Simulation summary

orthorhombic SnAl3Sr4 (space group Pmm2) was studied in r2SCAN, where its average atomic basin volume of strontium from Bader analysis equals 23.8 Å^3, its average atomic basin volume of aluminum from Bader analysis equals 41.7 Å^3 and its average atomic basin volume of tin from Bader analysis equals 51.9 Å^3.
rhombohedral HfP2S6 (space group R3) was studied in r2SCAN+rVV10, where its number of electrons in occupied 5d states per Hf atom equals 2.6, its number of electrons in occupied 3p states per P atom equals 2.9, its number of electrons in occupied 3p states per S atom equals 4.5 and its occupied S 3p band centre relative to the VBM equals -2.28 eV.
orthorhombic Tl4RbBr2Cl3 (space group Immm) was studied in r2SCAN+rVV10, where its average atomic basin volume of rubidium from Bader analysis equals 28.1 Å^3, its average atomic basin volume of thallium from Bader analysis equals 32.9 Å^3, its average atomic basin volume of bromine from Bader analysis equals 38.6 Å^3 and its average atomic basin volume of chlorine from Bader analysis equals 35.1 Å^3.
Within r2SCAN+rVV10, C7H12Cl6N6O6 (space group C2) is found to have a first-neighbor distance r(H–O) of 0.97 Å, a first-neighbor distance r(H–N) of 1.02 Å, a first-neighbor distance r(C–O) of 1.24 Å, a first-neighbor distance r(C–N) of 1.31 Å, a minimum C–C interatomic distance of 1.57 Å and a first-neighbor distance r(C–Cl) of 1.77 Å.